formula  case  theory  remark  net Ni growth per cycle (400 °C) [atoms/nm²]
thermal ALD of nickel on Ni(111) from bis(ethylcyclopentadienyl)nickel(II), then NH$_3$  doses: 10 Pa for 2 s then 100 Pa for 10 s, with 5 s purges  a mean-field microkinetic model on optB88-vdW//rev-vdW-DF2 (worse than guessing on published processes)  this model missed its lab check; the model has no sink for the precursor's carbon, so any that stays limits growth; saturation is unsure, as dense layers rebuild the surface; self-limited growth  1.8